Task: estimate the r²SCAN+rVV10 result for Ag2HgSnTeS3 (Cm).
Answer: bulk modulus K 46 GPa